DFT results

trigonal ordered VS0.5SeTe0.5 (space group No. 156) was studied in r²SCAN+rVV10+SOC, where its magnetic moment equals 0.40 μB/atom.